Simulation summary

strontium disulfide (I4/mcm), electrons by HSE06 + SOC -> S at carrier concentration 1e+18 cm⁻³ and T = 600 K -682 uV/K, S at carrier concentration 1e+19 cm⁻³ and T = 600 K -484 uV/K, S at carrier concentration 1e+20 cm⁻³ and T = 600 K -291 uV/K, S at carrier concentration 1e+21 cm⁻³ and T = 600 K -129 uV/K
langasite (P3), electrons by r²SCAN + SOC -> S at carrier concentration 1e+18 cm⁻³ and T = 600 K -478 uV/K, S at carrier concentration 1e+19 cm⁻³ and T = 600 K -283 uV/K, S at carrier concentration 1e+20 cm⁻³ and T = 600 K -114 uV/K
RbAuCl4 (C2/c), holes by HSE06 + SOC (remark: The holes are so heavy that they may hop rather than move in bands, which the calculation assumes) -> S at carrier concentration 1e+18 cm⁻³ and T = 600 K 815 uV/K, S at carrier concentration 1e+19 cm⁻³ and T = 600 K 616 uV/K, S at carrier concentration 1e+20 cm⁻³ and T = 600 K 418 uV/K, S at carrier concentration 1e+21 cm⁻³ and T = 600 K 218 uV/K
KCdCO3F (P-6c2), holes by HSE06 + SOC (remark: The holes are so heavy that they may hop rather than move in bands, which the calculation assumes) -> S at carrier concentration 1e+18 cm⁻³ and T = 600 K 857 uV/K, S at carrier concentration 1e+19 cm⁻³ and T = 600 K 658 uV/K, S at carrier concentration 1e+20 cm⁻³ and T = 600 K 460 uV/K, S at carrier concentration 1e+21 cm⁻³ and T = 600 K 259 uV/K
C8HCsN4O2 (P-1), electrons by r²SCAN + SOC (remark: The electrons are so heavy that they may hop rather than move in bands, which the calculation assumes) -> S at carrier concentration 1e+18 cm⁻³ and T = 600 K -770 uV/K, S at carrier concentration 1e+19 cm⁻³ and T = 600 K -572 uV/K, S at carrier concentration 1e+20 cm⁻³ and T = 600 K -374 uV/K, S at carrier concentration 1e+21 cm⁻³ and T = 600 K -174 uV/K
SnCdCu2Te2S2 (Fmm2), holes by r²SCAN + SOC (remark: The undoped crystal's own electrons and holes change the coefficient by 10 μV/K or more up to 10¹⁹ per cm³ at 300 K, up to 10²⁰ at 600 K and up to 10²⁰ at 900 K, and the second set's often at heavier doping and lower temperature too. Those values, of which some even have their sign reversed, hang on the gap, and on giving electrons and holes the same relaxation time. r2SCAN usually makes a gap too narrow. HSE06 gives these bands a gap of 0.53 eV) -> S at carrier concentration 1e+18 cm⁻³ and T = 600 K -55 uV/K, S at carrier concentration 1e+19 cm⁻³ and T = 600 K 22 uV/K, S at carrier concentration 1e+20 cm⁻³ and T = 600 K 200 uV/K, S at carrier concentration 1e+21 cm⁻³ and T = 600 K 107 uV/K
BaTeS3 (Pnma), holes by r²SCAN + SOC -> S at carrier concentration 1e+18 cm⁻³ and T = 600 K 707 uV/K, S at carrier concentration 1e+19 cm⁻³ and T = 600 K 509 uV/K, S at carrier concentration 1e+20 cm⁻³ and T = 600 K 313 uV/K, S at carrier concentration 1e+21 cm⁻³ and T = 600 K 131 uV/K
TlSbP2S6 (P21), holes by r²SCAN + SOC -> S at carrier concentration 1e+18 cm⁻³ and T = 600 K 725 uV/K, S at carrier concentration 1e+19 cm⁻³ and T = 600 K 526 uV/K, S at carrier concentration 1e+20 cm⁻³ and T = 600 K 328 uV/K, S at carrier concentration 1e+21 cm⁻³ and T = 600 K 130 uV/K
ilmenite-type VCuO3 (R-3), holes by r²SCAN + SOC (remark: The undoped crystal's own electrons and holes change the coefficient by 10 μV/K or more up to 10¹⁹ per cm³ at 600 K and up to 10²⁰ at 900 K, and the second set's often at heavier doping and lower temperature too. Those values, of which some even have their sign reversed, hang on the gap, and on giving electrons and holes the same relaxation time. r2SCAN usually makes a gap too narrow. HSE06 gives these bands a gap of 1.43 eV) -> S at carrier concentration 1e+18 cm⁻³ and T = 600 K -64 uV/K, S at carrier concentration 1e+19 cm⁻³ and T = 600 K 477 uV/K, S at carrier concentration 1e+20 cm⁻³ and T = 600 K 477 uV/K, S at carrier concentration 1e+21 cm⁻³ and T = 600 K 281 uV/K
ordered Sr0.5Ca0.5Te0.5Se0.5 (R3m), electrons by HSE06 + SOC -> S at carrier concentration 1e+18 cm⁻³ and T = 600 K -573 uV/K, S at carrier concentration 1e+19 cm⁻³ and T = 600 K -376 uV/K, S at carrier concentration 1e+20 cm⁻³ and T = 600 K -188 uV/K, S at carrier concentration 1e+21 cm⁻³ and T = 600 K -57 uV/K
ordered In0.5Ga0.5O (R-3m), holes by HSE06 + SOC -> S at carrier concentration 1e+18 cm⁻³ and T = 600 K 97 uV/K, S at carrier concentration 1e+19 cm⁻³ and T = 600 K 108 uV/K, S at carrier concentration 1e+20 cm⁻³ and T = 600 K 61 uV/K
MgCaSrP2 (Cmc21), electrons by HSE06 + SOC -> S at carrier concentration 1e+18 cm⁻³ and T = 600 K -486 uV/K, S at carrier concentration 1e+19 cm⁻³ and T = 600 K -290 uV/K, S at carrier concentration 1e+20 cm⁻³ and T = 600 K -121 uV/K, S at carrier concentration 1e+21 cm⁻³ and T = 600 K -50 uV/K
CdC5ONH5Cl2 (C2/c), electrons by HSE06 + SOC -> S at carrier concentration 1e+18 cm⁻³ and T = 600 K -734 uV/K, S at carrier concentration 1e+19 cm⁻³ and T = 600 K -535 uV/K, S at carrier concentration 1e+20 cm⁻³ and T = 600 K -336 uV/K, S at carrier concentration 1e+21 cm⁻³ and T = 600 K -132 uV/K
silicon pyrophosphate (P21/c), holes by HSE06 + SOC -> S at carrier concentration 1e+18 cm⁻³ and T = 600 K 727 uV/K, S at carrier concentration 1e+19 cm⁻³ and T = 600 K 529 uV/K, S at carrier concentration 1e+20 cm⁻³ and T = 600 K 332 uV/K, S at carrier concentration 1e+21 cm⁻³ and T = 600 K 146 uV/K
thallium hexafluoroarsenate (R-3), holes by HSE06 + SOC -> S at carrier concentration 1e+18 cm⁻³ and T = 600 K 830 uV/K, S at carrier concentration 1e+19 cm⁻³ and T = 600 K 632 uV/K, S at carrier concentration 1e+20 cm⁻³ and T = 600 K 433 uV/K, S at carrier concentration 1e+21 cm⁻³ and T = 600 K 234 uV/K
C12H12Br2CdN2O2 (P-1), holes by r²SCAN + SOC (remark: The holes are so heavy that they may hop rather than move in bands, which the calculation assumes) -> S at carrier concentration 1e+18 cm⁻³ and T = 600 K 761 uV/K, S at carrier concentration 1e+19 cm⁻³ and T = 600 K 563 uV/K, S at carrier concentration 1e+20 cm⁻³ and T = 600 K 364 uV/K, S at carrier concentration 1e+21 cm⁻³ and T = 600 K 164 uV/K
alpha-iodic acid, electrons by HSE06 + SOC -> S at carrier concentration 1e+18 cm⁻³ and T = 600 K -629 uV/K, S at carrier concentration 1e+19 cm⁻³ and T = 600 K -431 uV/K, S at carrier concentration 1e+20 cm⁻³ and T = 600 K -238 uV/K, S at carrier concentration 1e+21 cm⁻³ and T = 600 K -86 uV/K
ZnSrSi (P63/mmc), electrons by r²SCAN + SOC (remark: The undoped crystal's own electrons and holes change the coefficient by 10 μV/K or more up to 10²¹ per cm³ at 300 K, up to 10²¹ at 600 K and up to 10²¹ at 900 K, and the second set's often at heavier doping and lower temperature too. Those values hang on the overlap, and on giving electrons and holes the same relaxation time. r2SCAN can close a real gap. HSE06 gives these bands no gap) -> S at carrier concentration 1e+18 cm⁻³ and T = 600 K -11 uV/K, S at carrier concentration 1e+19 cm⁻³ and T = 600 K -11 uV/K, S at carrier concentration 1e+20 cm⁻³ and T = 600 K -13 uV/K, S at carrier concentration 1e+21 cm⁻³ and T = 600 K -25 uV/K
Cu9SbAs2S12 (I-42m), holes by r²SCAN + SOC (remark: The undoped crystal's own electrons and holes change the coefficient by 10 μV/K or more up to 10²⁰ per cm³ at 300 K, up to 10²⁰ at 600 K and up to 10²¹ at 900 K, and the second set's often at heavier doping and lower temperature too. Those values hang on the overlap, and on giving electrons and holes the same relaxation time. r2SCAN can close a real gap. HSE06 gives these bands a gap of 0.62 eV) -> S at carrier concentration 1e+18 cm⁻³ and T = 600 K 33 uV/K, S at carrier concentration 1e+19 cm⁻³ and T = 600 K 37 uV/K, S at carrier concentration 1e+20 cm⁻³ and T = 600 K 71 uV/K, S at carrier concentration 1e+21 cm⁻³ and T = 600 K 101 uV/K
Rb2Si4O9 (P63/m), electrons by r²SCAN + SOC -> S at carrier concentration 1e+18 cm⁻³ and T = 600 K -477 uV/K, S at carrier concentration 1e+19 cm⁻³ and T = 600 K -282 uV/K, S at carrier concentration 1e+20 cm⁻³ and T = 600 K -112 uV/K
ordered In0.5Ga0.5N (I-42d), electrons by r²SCAN + SOC (remark: The undoped crystal's own electrons and holes change the coefficient by 10 μV/K or more up to 10¹⁸ per cm³ at 900 K, and the second set's often at heavier doping and lower temperature too. Those values hang on the gap, and on giving electrons and holes the same relaxation time. r2SCAN usually makes a gap too narrow. HSE06 gives these bands a gap of 1.50 eV) -> S at carrier concentration 1e+18 cm⁻³ and T = 600 K -284 uV/K, S at carrier concentration 1e+19 cm⁻³ and T = 600 K -120 uV/K
NaSrP (P-62m), holes by HSE06 + SOC -> S at carrier concentration 1e+18 cm⁻³ and T = 600 K 577 uV/K, S at carrier concentration 1e+19 cm⁻³ and T = 600 K 381 uV/K, S at carrier concentration 1e+20 cm⁻³ and T = 600 K 211 uV/K, S at carrier concentration 1e+21 cm⁻³ and T = 600 K 141 uV/K
AlScTeO6 (P-31c), electrons by HSE06 + SOC -> S at carrier concentration 1e+18 cm⁻³ and T = 600 K -703 uV/K, S at carrier concentration 1e+19 cm⁻³ and T = 600 K -505 uV/K, S at carrier concentration 1e+20 cm⁻³ and T = 600 K -309 uV/K, S at carrier concentration 1e+21 cm⁻³ and T = 600 K -133 uV/K
Sr2CaB2O6 (C2/m), holes by HSE06 + SOC -> S at carrier concentration 1e+18 cm⁻³ and T = 600 K 715 uV/K, S at carrier concentration 1e+19 cm⁻³ and T = 600 K 517 uV/K, S at carrier concentration 1e+20 cm⁻³ and T = 600 K 320 uV/K, S at carrier concentration 1e+21 cm⁻³ and T = 600 K 138 uV/K
strontium metaniobate (C2/m), holes by HSE06 + SOC -> S at carrier concentration 1e+18 cm⁻³ and T = 600 K 821 uV/K, S at carrier concentration 1e+19 cm⁻³ and T = 600 K 623 uV/K, S at carrier concentration 1e+20 cm⁻³ and T = 600 K 425 uV/K, S at carrier concentration 1e+21 cm⁻³ and T = 600 K 234 uV/K
NiBaO2 (Cmcm), holes by r²SCAN+U + SOC -> S at carrier concentration 1e+18 cm⁻³ and T = 600 K 741 uV/K, S at carrier concentration 1e+19 cm⁻³ and T = 600 K 543 uV/K, S at carrier concentration 1e+20 cm⁻³ and T = 600 K 346 uV/K, S at carrier concentration 1e+21 cm⁻³ and T = 600 K 158 uV/K
Ag5PO4Se (P4/nmm), holes by HSE06 + SOC -> S at carrier concentration 1e+18 cm⁻³ and T = 600 K 663 uV/K, S at carrier concentration 1e+19 cm⁻³ and T = 600 K 465 uV/K, S at carrier concentration 1e+20 cm⁻³ and T = 600 K 272 uV/K, S at carrier concentration 1e+21 cm⁻³ and T = 600 K 112 uV/K
CdH10C8O12 (P-1), holes by r²SCAN + SOC -> S at carrier concentration 1e+18 cm⁻³ and T = 600 K 739 uV/K, S at carrier concentration 1e+19 cm⁻³ and T = 600 K 540 uV/K, S at carrier concentration 1e+20 cm⁻³ and T = 600 K 342 uV/K, S at carrier concentration 1e+21 cm⁻³ and T = 600 K 138 uV/K
BeHg4Se5 (I-4), electrons by HSE06 + SOC -> S at carrier concentration 1e+18 cm⁻³ and T = 600 K -232 uV/K, S at carrier concentration 1e+19 cm⁻³ and T = 600 K -92 uV/K
scheelite lutetium niobate (I41/a), holes by HSE06 + SOC -> S at carrier concentration 1e+18 cm⁻³ and T = 600 K 810 uV/K, S at carrier concentration 1e+19 cm⁻³ and T = 600 K 612 uV/K, S at carrier concentration 1e+20 cm⁻³ and T = 600 K 414 uV/K, S at carrier concentration 1e+21 cm⁻³ and T = 600 K 220 uV/K
ordered Bi2Se1.5S1.5 (Pmc21), electrons by HSE06 + SOC -> S at carrier concentration 1e+18 cm⁻³ and T = 600 K -572 uV/K, S at carrier concentration 1e+19 cm⁻³ and T = 600 K -374 uV/K, S at carrier concentration 1e+20 cm⁻³ and T = 600 K -181 uV/K, S at carrier concentration 1e+21 cm⁻³ and T = 600 K -43 uV/K
Ba3MoO6 (P21/c), electrons by HSE06 + SOC -> S at carrier concentration 1e+18 cm⁻³ and T = 600 K -656 uV/K, S at carrier concentration 1e+19 cm⁻³ and T = 600 K -459 uV/K, S at carrier concentration 1e+20 cm⁻³ and T = 600 K -269 uV/K, S at carrier concentration 1e+21 cm⁻³ and T = 600 K -105 uV/K